Q: What does r²SCAN+rVV10 give for a CuPd2F6(10-1) slab (P21/c) (remark: perhaps lowered by a distortion)?
A: The surface energy is 1.07 J/m2.

Task: estimate the r²SCAN+U result for the (111) surface of NiIrSbO6 (P42nm) (remark: may be polar).
Answer: surface energy 1.52 J/m2

Q: What does DFT-r2SCAN give for the (010) face of niobium oxyphosphate (NbO(PO4)) (Cc)?
A: The surface energy is 1.29 J/m2.

Q: What does DFT-r2SCAN give for a Fe8Rh7Ag(211) slab (Pm-3m)?
A: The surface energy is 2.14 J/m2.

Q: What does r²SCAN+U give for a CuNi3O4(10-2) slab (C2/m)?
A: The surface energy is 0.93 J/m2.

Q: What does r²SCAN+rVV10 give for a MoCrRh6(10-10) slab (P-6m2)?
A: The surface energy is 2.89 J/m2.

Task: estimate the DFT-r2SCAN result for a SmRu2B2(110) slab (Fddd).
Answer: surface energy 2.02 J/m2

Task: estimate the DFT-r2SCAN result for a MgPt3O4(021) slab (Cmmm).
Answer: surface energy 1.20 J/m2